First-principles data

## Ca1 In1 Pt2(10-10) surface (P63/mmc), film 11.8 angstroms in thickness
rev-vdW-DF2 results
density of states within about 0.2 eV of the Fermi energy: 0.401 states/eV per atom

## Au1 Ca2 Pd1, (110)-oriented slab, thickness ≈ 10 Å, Sc substituted for the outermost Ca
r²SCAN results
density of states within about 0.2 eV of the Fermi energy: 0.780 states/eV per atom

## Hf2 Ni2 Zn3(100) surface (C2/m), film 8.2 angstroms in thickness
HISS+SOC results
density of states within about 0.2 eV of the Fermi energy: 0.469 states/eV per atom

## Ni1 Se1 (P-3m1)
rVV10 results
density of states within about 0.2 eV of the Fermi energy: 0.912 states/eV per atom
⟨vF⟩: 3.449 10⁵ m/s

## Mo1 Pd8 (I4/mmm)
GGA-PBEsol results
density of states within about 0.2 eV of the Fermi energy: 0.884 states/eV per atom
shear modulus (VRH average): 78.77 GPa
modulus of elasticity (Hill average): 210.9 GPa
elastic constant C11: 342.6 GPa
elastic constant C12: 126.6 GPa
elastic constant C13: 185.6 GPa

## VMo4 (C2/m), (010) surface, 8.7 Å film
r²SCAN results
density of states within about 0.2 eV of the Fermi energy: 0.801 states/eV per atom

## IrRhNi2Al4, (11-20) film, about 8 Å thick ({110} on the underlying cubic axes), with Co for the outermost Al
N12 results
density of states within about 0.2 eV of the Fermi energy: 1.255 states/eV per atom
spin polarization around the Fermi energy: -67.43 %
largest atomic spin magnetic moment: 1.620 μB

## Au1 Mo1 Ti2(110) surface (Fm-3m), film 8.9 angstroms in thickness
HISS results
density of states within about 0.2 eV of the Fermi energy: 0.471 states/eV per atom

## Ti4CoGe3 (I4/mcm), (101) surface, 6.6 Å film
GGA-PBEsol results
density of states within about 0.2 eV of the Fermi energy: 1.120 states/eV per atom

## Ag6Al (R-3), (0001) surface, 11.6 Å film
GGA-PBEsol results
density of states within about 0.2 eV of the Fermi energy: 0.340 states/eV per atom

## Ba1 Ga1 Zn1(11-20) surface (P63/mmc), film 4.4 angstroms in thickness
rev-vdW-DF2 results
density of states within about 0.2 eV of the Fermi energy: 1.266 states/eV per atom

## In1 Ir1 (C2/m)
DFT-LDA results
density of states within about 0.2 eV of the Fermi energy: 0.647 states/eV per atom